{"compound": "rhombohedral C1 N1 Sc2", "space_group": "R-3m", "method": "r2SCAN", "volume [Å³ per atom]": 12.1}